Calculated properties

Crystal & Space group & Theory & Result \\
\hline
Ga$_3$PSe$_3$ & Pmn2$_1$ & r2SCAN & rms displacement of Ga along the a axis at 298 K 0.100 Å; root-mean-square displacement of gallium atoms along b at 298 K 0.098 Å; r.m.s. amplitude of thermal vibration of Ga along the c-axis at T = 298 K 0.102 Å; rms displacement of P along the a axis at 298 K 0.086 Å; root-mean-square displacement of phosphorus atoms along b at 298 K 0.090 Å; r.m.s. amplitude of thermal vibration of P along the c-axis at T = 298 K 0.088 Å \\
TaLiTeO$_6$ & R3 & r2SCAN & r.m.s. amplitude of thermal vibration of O along the c-axis at T = 298 K 0.078 Å; O RMS displacement ⊥ c at 298 K 0.074 Å \\
MoAlSr$_2$O$_6$ & I4/mmm & r2SCAN+U & r.m.s. amplitude of thermal vibration of O along the c-axis at T = 298 K 0.085 Å; O RMS displacement ⊥ c at 298 K 0.084 Å \\
SnCdCu$_2$Te$_3$S & Cm & r2SCAN+rVV10 & rms displacement of Sn along the a axis at 298 K 0.112 Å; root-mean-square displacement of tin atoms along b at 298 K 0.110 Å; r.m.s. amplitude of thermal vibration of Sn along the c-axis at T = 298 K 0.105 Å; rms displacement of Te along the a axis at 298 K 0.115 Å; root-mean-square displacement of tellurium atoms along b at 298 K 0.111 Å; r.m.s. amplitude of thermal vibration of Te along the c-axis at T = 298 K 0.113 Å \\
CdCu$_2$SiTeSe$_3$ & Cm & r2SCAN & rms displacement of Se along the a axis at 298 K 0.104 Å; root-mean-square displacement of selenium atoms along b at 298 K 0.103 Å; r.m.s. amplitude of thermal vibration of Se along the c-axis at T = 298 K 0.100 Å \\
CaGeS$_2$ & Pmc2$_1$ & r2SCAN & rms displacement of S along the a axis at 298 K 0.092 Å; root-mean-square displacement of sulfur atoms along b at 298 K 0.103 Å; r.m.s. amplitude of thermal vibration of S along the c-axis at T = 298 K 0.098 Å \\
Cd$_2$TeSe & R3m & r2SCAN+rVV10 & r.m.s. amplitude of thermal vibration of Cd along the c-axis at T = 298 K 0.165 Å; Cd RMS displacement ⊥ c at 298 K 0.159 Å; r.m.s. amplitude of thermal vibration of Te along the c-axis at T = 298 K 0.143 Å; Te RMS displacement ⊥ c at 298 K 0.148 Å; r.m.s. amplitude of thermal vibration of Se along the c-axis at T = 298 K 0.147 Å; Se RMS displacement ⊥ c at 298 K 0.131 Å \\
ZnCu$_2$SiTeS$_3$ & Cm & r2SCAN & rms displacement of Cu along the a axis at 298 K 0.119 Å; root-mean-square displacement of copper atoms along b at 298 K 0.128 Å; r.m.s. amplitude of thermal vibration of Cu along the c-axis at T = 298 K 0.116 Å; rms displacement of Zn along the a axis at 298 K 0.103 Å; root-mean-square displacement of zinc atoms along b at 298 K 0.113 Å; r.m.s. amplitude of thermal vibration of Zn along the c-axis at T = 298 K 0.108 Å \\
Sn$_5$CaTe$_6$ & C2/m & r2SCAN+rVV10 & rms displacement of Te along the a axis at 298 K 0.117 Å; root-mean-square displacement of tellurium atoms along b at 298 K 0.114 Å; r.m.s. amplitude of thermal vibration of Te along the c-axis at T = 298 K 0.119 Å \\
CdInSbSe & R3m & r2SCAN+rVV10 & r.m.s. amplitude of thermal vibration of Se along the c-axis at T = 298 K 0.130 Å; Se RMS displacement ⊥ c at 298 K 0.128 Å \\
PtS2O6F2 & P-3 & r2SCAN+rVV10 & r.m.s. amplitude of thermal vibration of F along the c-axis at T = 298 K 0.125 Å; F RMS displacement ⊥ c at 298 K 0.188 Å \\
GaCuBrCl$_3$ & P1 & r2SCAN+rVV10 & rms displacement of Cu along the a axis at 298 K 0.190 Å; root-mean-square displacement of copper atoms along b at 298 K 0.182 Å; r.m.s. amplitude of thermal vibration of Cu along the c-axis at T = 298 K 0.178 Å; rms displacement of Ga along the a axis at 298 K 0.141 Å; root-mean-square displacement of gallium atoms along b at 298 K 0.139 Å; r.m.s. amplitude of thermal vibration of Ga along the c-axis at T = 298 K 0.129 Å \\
Ba$_2$OS & Pmn2$_1$ & r2SCAN+rVV10 & rms displacement of S along the a axis at 298 K 0.105 Å; root-mean-square displacement of sulfur atoms along b at 298 K 0.102 Å; r.m.s. amplitude of thermal vibration of S along the c-axis at T = 298 K 0.111 Å \\
SrMo$_3$B$_4$O$_{12}$ & P1 & r2SCAN+U & rms displacement of Sr along the a axis at 298 K 0.087 Å; root-mean-square displacement of strontium atoms along b at 298 K 0.086 Å; r.m.s. amplitude of thermal vibration of Sr along the c-axis at T = 298 K 0.089 Å; rms displacement of Mo along the a axis at 298 K 0.060 Å; root-mean-square displacement of molybdenum atoms along b at 298 K 0.060 Å; r.m.s. amplitude of thermal vibration of Mo along the c-axis at T = 298 K 0.060 Å \\
ZnBaB$_2$O$_5$ & C2 & r2SCAN & rms displacement of B along the a axis at 298 K 0.088 Å; root-mean-square displacement of boron atoms along b at 298 K 0.084 Å; r.m.s. amplitude of thermal vibration of B along the c-axis at T = 298 K 0.113 Å; rms displacement of O along the a axis at 298 K 0.101 Å; root-mean-square displacement of oxygen atoms along b at 298 K 0.091 Å; r.m.s. amplitude of thermal vibration of O along the c-axis at T = 298 K 0.139 Å \\
Cu2Ga2Se3S & C2 & r2SCAN & rms displacement of Cu along the a axis at 298 K 0.124 Å; root-mean-square displacement of copper atoms along b at 298 K 0.122 Å; r.m.s. amplitude of thermal vibration of Cu along the c-axis at T = 298 K 0.125 Å; rms displacement of Ga along the a axis at 298 K 0.094 Å; root-mean-square displacement of gallium atoms along b at 298 K 0.097 Å; r.m.s. amplitude of thermal vibration of Ga along the c-axis at T = 298 K 0.096 Å \\